Calculated properties

Within r2SCAN meta-GGA, Zr on Si's site next to a vacancy of O in α-quartz SiO2 [P3221] (net spin 0 μB at charge +2 and 1 μB at charge +1, in a metastable form at charge +2) (remark: one charge is never the lowest (negative U); one vibration describes it poorly; such values missed their lab check) is found to have a Huang-Rhys parameter for charge state +2, from the relaxed geometry of charge state +1 of 58, an effective vibrational energy ħΩ of the charge +2 state along the +2/+1 configuration coordinate of 55 meV, a Huang-Rhys parameter for charge state +1, from the relaxed geometry of charge state +2 of 40, an effective vibrational energy ħΩ of the charge +1 state along the +2/+1 configuration coordinate of 33 meV and a luminescence band width at 0 K for capture of an electron by the defect with charge +2 of 0.49 eV.